BEEF-vdW gives Ag2 Ca1 Eu2 (space group R3̄) a ρ of 5.73 g/cc and a N(E_F) of 0.80 per eV per atom.

r2SCAN gives Al1 Cd1 Ge1 In1 P4 (space group I4̄) a cell volume per atom of 22.7 Å³/atom.

r2SCAN predicts that the (10-11) surface of AcAl3 (space group P63/mmc) has a WF of 3.77 eV.

r2SCAN gives Cu2GaAlTe4 (space group I-4) a ρ of 5.58 g/cc, an energy relative to competing phases of 1 meV/atom and a cohesive energy of 3.30 eV atom⁻¹.

r2SCAN predicts that Ge1 Mn3 Sc2 (space group Ama2) has a ρ of 5.40 g/cc, an energy relative to competing phases of 67 meV/atom, a cohesive energy of 3.97 eV atom⁻¹ and a N(E_F) of 0.64 per eV per atom.

r²SCAN+rVV10 predicts that Be1 Ca2 Ge1 O7 Si1 (space group P2₁) has a bulk modulus B of 114 GPa.

r²SCAN+U predicts that Al1 Mn2 O8 Sc3 (space group P2₁/m) has a highest magnetic moment on any atom of 4.30 μ_B, a saturation magnetization of 0.00 T and an energy advantage of parallel spin alignment over the best alternative arrangement of -26 meV per magnetic atom.

r2SCAN predicts that the (1 0 0) surface plane of Fe1 Sn3 (space group Cmce) has a surface formation energy of 0.40 J/m2.

r²SCAN+rVV10 predicts that Cs1 Hf1 N4 Re1 (space group Pna2₁) has a bulk modulus B of 26 GPa.

r2SCAN predicts that the (1 0 0) surface plane of B3 Sc2 W1 (space group Cmcm) has a surface formation energy of 2.26 J/m2.

r2SCAN gives Lu2Mg3O6 (space group Cmc21) a cell volume per atom of 11.1 Å³/atom.

r²SCANh gives Cr7 Fe1 N16 (space group P6̄m2) a ρ of 5.72 g/cc.

r2SCAN predicts that V5Ni2Rh (space group P-4m2) has a rigidity modulus of 105 GPa and a Young's modulus (Y) of 273 GPa.

HSE06 gives KBa3SiS3 (space group I-43m) a calculated smallest valence-to-conduction band separation at the same k-point of 2.03 eV and a calculated energy gap including spin-orbit interaction of 1.93 eV.

r²SCAN+rVV10 gives AlCrS3 (space group P3m1) a formation energy from the elements of -1.13 eV atom⁻¹.

r2SCAN gives the (201) surface of Ti2Fe4SnSi (space group P4/mmm) (remark: may be polar) a surface formation energy of 2.31 J/m2.

r²SCAN+rVV10 gives Cd2 Mg1 Te3 (space group Cmc2₁) a formation energy from the elements of -0.68 eV atom⁻¹.

r2SCAN predicts that ZnTa27WSi8N40 (space group R3m) has a formation energy from the elements of -1.24 eV atom⁻¹.

r2SCAN predicts that C4 N1 Sc8 (space group R3̄m) has an elongation of the equilibrium morphology of 1, a particle flatness (Wulff model) of 1.13, a weighted surface energy of the Wulff shape of 1.21 J/m2 and an energy of formation of a 5 nm nanocrystal of -0.635 eV atom⁻¹.

r²SCAN+rVV10 gives the (1 3 1̄) surface plane of As3 Cu1 Sn2 (space group Cc) a surface formation energy of 0.76 J/m2.

r2SCAN gives the (0 0 1) surface plane of Ba5 O1 Tl3 (space group P4/nmm) a WF of 2.53 eV.

r2SCAN predicts that the (2 1 1) surface plane of Lu1 Rh1 (space group Pm3̄m) has a WF of 3.27 eV.

r2SCAN predicts that Al1 Ca2 Hg1 (space group Fm3̄m) has a cell volume per atom of 26.3 Å³/atom.

r2SCAN gives Ga2 Ta1 Zn1 (space group Cmmm) a net magnetic moment μ of 0.00 μB per atom.

r²SCAN+rVV10 gives Sn3SiS8 (space group C2/m) a bulk modulus B of 32 GPa.

PBEsol gives Al2 La10 N5 (space group P4/mmm) a cell volume per atom of 23.5 Å³/atom.

r2SCAN predicts that In2 N1 Ti2 (space group P3̄m1) has a formation energy from the elements of -0.84 eV atom⁻¹.

PBEsol predicts that the (32̄1̄2) surface plane of F1 Na1 O6 Sr6 (space group R3̄) has a valence band maximum below the vacuum level of 3.65 eV.

PBEsol predicts that the (031) surface of K2Pt8P (space group Amm2) has a surface formation energy of 1.28 J/m2.

r²SCAN+rVV10 predicts that Ba1 S1 Se1 Sn1 (space group P2₁/c) has a ρ of 4.90 g/cc, an energy relative to competing phases of 26 meV/atom and a cohesive energy of 4.32 eV atom⁻¹.

r2SCAN gives O8 S1 Zr3 (space group P2₁/c) a cell volume per atom of 12.3 Å³/atom.

r²SCAN+rVV10 gives Ge3 Ni12 Te2 (space group I4mm) a ρ of 9.13 g/cc, a cohesive energy of 4.69 eV atom⁻¹ and a N(E_F) of 0.352 per eV per atom.